* gaseous Pt(MeCp)HMe2⁺, doublet, rearranged, cation of: hydridodimethyl(methylcyclopentadienyl)platinum: ωB97X-D3(BJ) zero-point vibrational energy (ZPVE) 5.338 eV
* gaseous Co(SiH3)(CO)⁺, doublet, rearranged, cation of: carbonyl(silyl)cobalt: ωB97X-D3(BJ) zero-point vibrational energy (ZPVE) 0.879 eV, lowest harmonic frequency 79 cm-1, largest harmonic wavenumber 2334 cm-1
* gaseous MoO2Cl2(thf)⁺, doublet, in loosely held pieces, cation of: dichlorodioxo(tetrahydrofuran)molybdenum: ωB97X-D3(BJ) zero-point vibrational energy (ZPVE) 3.411 eV
* gaseous LaCl2(NiPr2)⁻, doublet, anion of: dichloro(diisopropylamido)lanthanum: ωB97X-D3(BJ) zero-point vibrational energy (ZPVE) 5.331 eV